First-principles data

With PET-OMat-S (machine-learned potential), we obtain for Ga3P2As (P3m1) a softest optical mode frequency at q = 0 (negative if unstable) of 61.05 cm-1.
Calculations on CuZn2GaS4 (I-42m, #121) (-1.5% uniaxial deformation along [001]) with GGA-PBEsol yield a softest optical mode frequency at q = 0 (negative if unstable) of 86.43 cm-1.
With MACE-MPA-0 (machine-learned potential), we obtain for HfMoC (Pnma, #62) a softest optical mode frequency at q = 0 (negative if unstable) of 53.43 cm-1.
Calculations on KLiTa2Se6 (R3, #146) with MACE-MPA-0 (machine-learned potential) yield a softest optical mode frequency at q = 0 (negative if unstable) of 18.61 cm-1.
Calculations on HfZrO4 (Pc, #7) (-0.8% (001) biaxial strain) with GGA-PBEsol yield a softest optical mode frequency at q = 0 (negative if unstable) of 130.2 cm-1.
Calculations on Li2MgZrO4 (I-4m2, #119) (+1.6% uniaxial deformation along [001]) with GGA-PBEsol yield a softest optical mode frequency at q = 0 (negative if unstable) of -94.07 cm-1, a ⟨ε∞⟩ of 4.021, a polarization-averaged long-wavelength refractive index of 2.005 and a signed birefringence (nε − nω) of 0.034.
Calculations on CSi3O8 (C2, #5) with MACE-MPA-0+D3(BJ) (machine-learned potential) yield a softest optical mode frequency at q = 0 (negative if unstable) of 74.20 cm-1.
With PET-OMat-S (machine-learned potential), we obtain for Al2PAs (Cm, #8) a softest optical mode frequency at q = 0 (negative if unstable) of 80.98 cm-1.
Calculations on AuBiPI (R3m) with PET-OMat-S (machine-learned potential) (remark: doubtful: it relaxed to a cell whose proportions differ from the given one's by over 8%) yield a softest optical mode frequency at q = 0 (negative if unstable) of 45.13 cm-1.
Calculations on Cd2SeS (P-4m2, #115) (+2% uniaxial deformation along [100]) with Stillinger-Weber (force field) yield a softest optical mode frequency at q = 0 (negative if unstable) of 116.2 cm-1.
With PW91, we obtain for wurtzite CdSe (+0.8% (0001) biaxial strain) a softest optical mode frequency at q = 0 (negative if unstable) of 29.74 cm-1.
With PET-OMat-S (machine-learned potential), we obtain for ZrNbCu2 (Pmma, #51) a softest optical mode frequency at q = 0 (negative if unstable) of 37.09 cm-1.
With PBEsol+D3, we obtain for cubic CsHgCl3 a softest optical mode frequency at q = 0 (negative if unstable) of 38.58 cm-1.
Calculations on PbGe7 (Pmm2, #25) with GGA-PBE yield a softest optical mode frequency at q = 0 (negative if unstable) of 40.00 cm-1.
With PET-OMAD-S+D3(BJ) (machine-learned potential), we obtain for Mg5Se2Te3 (I-4m2) a softest optical mode frequency at q = 0 (negative if unstable) of 32.96 cm-1.
With PET-MAD-S 1.6 (machine-learned potential), we obtain for Hg5S3Se2 (R3m) a softest optical mode frequency at q = 0 (negative if unstable) of 16.82 cm-1.
With PET-OMat-S (machine-learned potential), we obtain for half-Heusler HfNiSi (+1.5% uniaxial deformation along [001]) a softest optical mode frequency at q = 0 (negative if unstable) of 235.1 cm-1.
Calculations on MnP-type IrSi (Pnma) (+4.5% shear strain between [100] and [010]) with MACE-MPA-0 (machine-learned potential) yield a softest optical mode frequency at q = 0 (negative if unstable) of 60.15 cm-1.
With SevenNet-0 (machine-learned potential), we obtain for Ba2ZrTiO6 (P4/mmm) a softest optical mode frequency at q = 0 (negative if unstable) of -329.9 cm-1.
With PET-MAD-S 1.6+D3(BJ) (machine-learned potential), we obtain for SnGeO4 (Cmmm) (+1.6% uniaxial strain along [100], other dimensions held) a softest optical mode frequency at q = 0 (negative if unstable) of 139.2 cm-1.
With GGA-PBE, we obtain for In2AsP (P-4m2, #115) (+2% uniaxial deformation along [001]) a softest optical mode frequency at q = 0 (negative if unstable) of 58.86 cm-1.
Calculations on HfVRe (Imma, #74) with PET-MAD-S 1.6 (machine-learned potential) yield a softest optical mode frequency at q = 0 (negative if unstable) of 117.7 cm-1.
With SevenNet-0 (machine-learned potential), we obtain for Au3Cu5Sn8 (P-3m1, #164) a softest optical mode frequency at q = 0 (negative if unstable) of 22.66 cm-1.
With GGA-PBEsol, we obtain for α-AlAsO4 a softest optical mode frequency at q = 0 (negative if unstable) of 46.98 cm-1, a ⟨ε∞⟩ of 2.750, a polarization-averaged long-wavelength refractive index of 1.658 and a signed birefringence (nε − nω) of 0.016. In the lab, AlAsO4 (P3221) shows a refractive index of 1.596 (trigonal, at 589.6 nm).
Calculations on LiCaMg2 (P4/mmm, #123) with MACE-MPA-0 (machine-learned potential) yield a softest optical mode frequency at q = 0 (negative if unstable) of 137.5 cm-1.
With r²SCAN, we obtain for an isolated sheet of MoSSe (-1% equibiaxial in-plane strain) a softest optical mode frequency at q = 0 (negative if unstable) of 134.1 cm-1.
Calculations on TaSiC2 (P63mc) with PET-MAD-S 1.6 (machine-learned potential) yield a softest optical mode frequency at q = 0 (negative if unstable) of 72.49 cm-1.
With Stillinger-Weber (force field), we obtain for an isolated sheet of WMoS4 (uniaxial ΔL/L0 = +6% along the in-plane direction orthogonal to a shortest lattice vector) a softest optical mode frequency at q = 0 (negative if unstable) of 135.3 cm-1.
With GGA-PBEsol, we obtain for a sheet of HfNI (-1% biaxial strain in its plane) a softest optical mode frequency at q = 0 (negative if unstable) of 61.90 cm-1.
With GFN1-xTB (tight binding), we obtain for GeSi2 (Imm2, #44) a softest optical mode frequency at q = 0 (negative if unstable) of 87.18 cm-1.
Calculations on SnSi5C6 (P3m1, #156) with PET-OMat-S (machine-learned potential) yield a softest optical mode frequency at q = 0 (negative if unstable) of 88.96 cm-1.
Calculations on Al2SeS (P-6m2) (+2.4% biaxial strain in the (0001) plane, other dimensions held) with PBE+D3(BJ) yield a softest optical mode frequency at q = 0 (negative if unstable) of 24.77 cm-1 and a ⟨ε∞⟩ of 6.109.